Simulation summary

Crystal & Space group & Case & Functional & Result \\
\hline
ZrOHBr & R3m, No. 160 & - & GW (G0W0 from r²SCAN) & calculated band gap 4.90 eV \\
ZnAs$_{2}$ & P4$_{3}$2$_{1}$2, No. 96 & (0 0 1) slab, t$_{film}$ = 9.7 Å & HSE06 hybrid DFT & mean distance to the nearest neighbour 2.419 Å; distance between the film's outermost nuclei 7.959 Å; shortest distance between two atoms 2.399 Å \\
YSc$_{5}$InN$_{7}$ & R3m, No. 160 & neutral Y antisite on the Sc site (Y$_{Sc}$) (site 2 of 5), 42-site supercell, all Δμ = 0 relative to the elemental phases & PET-OMat-S (machine-learned potential) & formation energy 0.64 eV \\
Pb$_{3}$Sn$_{2}$HgTe$_{6}$ & Pm, No. 6 & neutral H at an interstitial site (H$_{i}$), 24-atom host supercell & r2SCAN meta-GGA & density of states within about 0.4 eV of the Fermi level 0.197 states/eV per atom \\